Formula; System; Theory; Remark; Result
In-Ga-O in the amorphous phase (In:Ga at. ratio 2:1); "O atom (bonded to 3 In and 1 Ga; 3.24 Å from the defect) at an O vacancy (charge 0; the missing O was bonded to 2 In and 1 Ga; nearest metals Ga at 1.6 Å, In at 2.0 Å, In at 2.6 Å, In at 3.1 Å and In at 3.4 Å)"; r2SCAN meta-GGA; "such values missed their lab check; a learned potential made the glass"; "C_Q(¹⁷O) 1.72 MHz; asymmetry parameter η of the electric field gradient tensor 0.86"
amorphous In-Ga-Zn oxide (In:Ga:Zn = 2:3:1); "O atom (bonded to 1 In, 1 Ga and 1 Zn; 3.51 Å from the defect) at interstitial H (charge -1; as H on metal; nearest metals Ga at 1.7 Å, Zn at 1.8 Å, Ga at 2.7 Å, Ga at 3.1 Å and In at 3.2 Å)"; HSE06 on r²SCAN geometries; "such values missed their lab check; a learned potential made the glass; usually not the lowest form at this charge"; C_Q(¹⁷O) 6.46 MHz
Ga-Zn-O in the amorphous phase (Ga:Zn at. ratio 5:1); "O atom (bonded to 2 Ga and 1 Zn; 3.07 Å from the defect) at interstitial H (charge +1; as a hydroxyl; nearest metals Ga at 2.4 Å, Ga at 2.5 Å, Ga at 2.5 Å, Zn at 3.0 Å and Ga at 3.1 Å)"; HSE06 on r²SCAN geometries; "such values missed their lab check; a learned potential made the glass"; C_Q(¹⁷O) 4.97 MHz
In-Ga-Zn oxide (amorphous, 3:2:1 metal atomic ratio); "O atom (bonded to 2 In and 2 Ga; 2.94 Å from the defect) at an O vacancy (charge 0; the missing O was bonded to 1 In, 1 Ga and 1 Zn; nearest metals Zn at 2.1 Å, In at 2.3 Å, Ga at 2.5 Å, Ga at 2.6 Å and Zn at 3.2 Å)"; r2SCAN meta-GGA; "such values missed their lab check; a learned potential made the glass"; "C_Q(¹⁷O) 3.87 MHz; asymmetry parameter η of the electric field gradient tensor 0.80"
amorphous Ga-Zn oxide (Ga:Zn = 1:1); "O atom (bonded to 1 Ga and 2 Zn; 3.86 Å from the defect) at interstitial H (charge +1; as a hydroxyl; nearest metals Zn at 2.4 Å, Zn at 2.5 Å, Zn at 2.5 Å, Ga at 3.0 Å and Zn at 3.0 Å)"; r2SCAN meta-GGA; "such values missed their lab check; a learned potential made the glass"; "C_Q(¹⁷O) 5.20 MHz; asymmetry parameter η of the electric field gradient tensor 0.38"
amorphous In-Ga-Zn oxide (In:Ga:Zn = 1:3:6); "O atom (bonded to 3 In and 1 Zn; 3.78 Å from the defect) at an O vacancy holding one H (charge -1; as H on metal; the missing O was bonded to 1 Ga and 3 Zn; nearest metals Zn at 1.5 Å, Ga at 1.7 Å, Zn at 2.0 Å, Zn at 2.3 Å and Ga at 3.5 Å)"; HSE06 on r²SCAN geometries; "such values missed their lab check; a learned potential made the glass; metals trap two of the electrons, and in HSE06 such forms are almost never as stable as charge +1"; C_Q(¹⁷O) 4.36 MHz
In-Ga-Zn oxide (amorphous, 1:4:1 metal atomic ratio); "O atom (bonded to 2 In and 1 Ga; 3.85 Å from the defect) at an O vacancy (charge +2; the missing O was bonded to 2 Ga and 1 Zn; nearest metals Zn at 2.0 Å, Ga at 2.4 Å, Ga at 3.0 Å, Zn at 3.5 Å and In at 3.6 Å)"; LAK on r²SCAN geometries; "such values missed their lab check; a learned potential made the glass"; C_Q(¹⁷O) 5.19 MHz
amorphous In-Ga oxide (In:Ga = 1:5); "O atom (bonded to 2 In and 2 Ga; 3.05 Å from the defect) at an O vacancy holding one H (charge +1; as H on metal; the missing O was bonded to 1 In and 2 Ga; nearest metals Ga at 1.7 Å, In at 2.1 Å, Ga at 2.3 Å, Ga at 3.2 Å and Ga at 3.4 Å)"; r2SCAN meta-GGA; "such values missed their lab check; a learned potential made the glass"; "C_Q(¹⁷O) 2.06 MHz; asymmetry parameter η of the electric field gradient tensor 0.60"
Ga-Zn-O in the amorphous phase (Ga:Zn at. ratio 2:1); "O atom (bonded to 2 Ga and 1 Zn; 3.90 Å from the defect) at an O vacancy holding one H (charge +1; as H on metal; the missing O was bonded to 2 Ga and 1 Zn; nearest metals Ga at 1.9 Å, Zn at 2.0 Å, Ga at 2.5 Å, Ga at 2.5 Å and Zn at 3.5 Å)"; r2SCAN meta-GGA; "such values missed their lab check; a learned potential made the glass; includes a lasting rearrangement of the glass"; "C_Q(¹⁷O) 5.31 MHz; asymmetry parameter η of the electric field gradient tensor 0.19"
In-Ga-Zn oxide (amorphous, 1:2:1 metal atomic ratio); "O atom (bonded to 1 In, 2 Ga and 1 Zn; 3.84 Å from the defect) at an O vacancy (charge +2; the missing O was bonded to 1 In and 2 Zn; nearest metals Zn at 2.0 Å, In at 2.0 Å, Zn at 2.1 Å, Ga at 3.5 Å and In at 3.7 Å)"; LAK on r²SCAN geometries; "such values missed their lab check; a learned potential made the glass; includes a lasting rearrangement of the glass"; C_Q(¹⁷O) -2.51 MHz
amorphous In-Ga-Zn oxide (In:Ga:Zn = 3:1:1); O atom (bonded to 4 In at 2.16 to 2.35 Å), defect-free, quenched sample 8; LAK on r²SCAN geometries; "such values missed their lab check; a learned potential made the glass"; C_Q(¹⁷O) 2.99 MHz
In-Zn-O in the amorphous phase (In:Zn at. ratio 1:5); "O atom (bonded to 5 Zn; 2.87 Å from the defect) at an O vacancy (charge +2; the missing O was bonded to 2 In and 2 Zn; nearest metals In at 2.2 Å, Zn at 2.2 Å, In at 2.4 Å, Zn at 2.5 Å and Zn at 3.2 Å)"; HSE06 on r²SCAN geometries; "such values missed their lab check; a learned potential made the glass; the structure isn't a minimum in HSE06; the sign means little, as η is near 1"; C_Q(¹⁷O) -1.97 MHz
In-Zn-O in the amorphous phase (In:Zn at. ratio 2:1); "O atom (bonded to 2 In and 1 Zn; to 3 In and 1 Zn without the defect; 2.99 Å from the defect) at interstitial H (charge +1; as a hydroxyl; nearest metals Zn at 2.4 Å, In at 2.6 Å, Zn at 2.8 Å, In at 2.9 Å and In at 2.9 Å)"; LAK on r²SCAN geometries; "such values missed their lab check; a learned potential made the glass"; C_Q(¹⁷O) 3.13 MHz
In-Ga-O in the amorphous phase (In:Ga at. ratio 1:2); "O atom (bonded to 2 In and 1 Ga; 2.49 Å from the defect) at an O vacancy (charge +2; the missing O was bonded to 3 In and 1 Ga; nearest metals Ga at 2.3 Å, In at 2.3 Å, In at 2.4 Å, In at 2.7 Å and Ga at 2.9 Å)"; HSE06 on r²SCAN geometries; "such values missed their lab check; a learned potential made the glass"; C_Q(¹⁷O) 6.48 MHz
Ga-Zn-O in the amorphous phase (Ga:Zn at. ratio 1:2); "O atom (bonded to 4 Zn; 3.38 Å from the defect) at an O vacancy (charge +2; the missing O was bonded to 4 Zn; nearest metals Zn at 2.4 Å, Zn at 2.5 Å, Zn at 2.7 Å, Zn at 2.8 Å and Zn at 3.2 Å)"; HSE06 on r²SCAN geometries; "such values missed their lab check; a learned potential made the glass"; C_Q(¹⁷O) -2.69 MHz
In-Zn-O in the amorphous phase (In:Zn at. ratio 5:1); "O atom (bonded to 4 In; 2.10 Å from the defect) at an O vacancy (charge +2; the missing O was bonded to 4 In; nearest metals In at 2.3 Å, In at 2.7 Å, In at 2.7 Å, In at 2.8 Å and In at 3.4 Å)"; HSE06 on r²SCAN geometries; "such values missed their lab check; a learned potential made the glass"; C_Q(¹⁷O) 2.73 MHz